Within HSE06, monoclinic GaAlAsSb (010) in Cm, No. 8 (5.3 Å film) is found to have a calculated band-gap energy of 0.00 eV.
rhombohedral BiAs3 in R-3m, No. 166 was studied in PBEsol, where its calculated band-gap energy equals 0.00 eV.
cubic Rh2CuAl in Fm-3m, No. 225 was studied in HSE06, where its calculated band-gap energy equals 0.00 eV.
Within HSE06, monoclinic Ag2AlGaS4 in C2/m, No. 12 is found to have a calculated band-gap energy of 2.04 eV.
Within EV93, trigonal FeCoNi2 (11-20) in P-3m1, No. 164 (4.9 Å film) is found to have a calculated band-gap energy of 0.00 eV.
cubic MoMnAs in F-43m, No. 216 was studied in PBEsol+DMFT, where its calculated band-gap energy equals 0.00 eV.
Within LDA, Ga2Se5 in C2/m is found to have a calculated band-gap energy of 0.89 eV.
cubic Sc3Sn in Pm-3m, No. 221 was studied in LDA, where its calculated band-gap energy equals 0.00 eV.
Within LDA, a sheet of Sn2O3 in R-3 (1 layer) is found to have a calculated band-gap energy of 2.99 eV.
monoclinic As3Te4 in C2/m, No. 12 was studied in HSE06+D3(BJ), where its calculated band-gap energy equals 0.00 eV.
Within HISS, a film with its surfaces parallel to the (110) planes of WRu3Al2 (about 8 Å thick ({110} on the underlying cubic axes), with Ga for the outermost Al) is found to have a calculated band-gap energy of 0.00 eV.
tetragonal Ni6SnTeSe (100) in I4mm, No. 107 (5.6 Å film) was studied in r²SCAN, where its calculated band-gap energy equals 0.00 eV.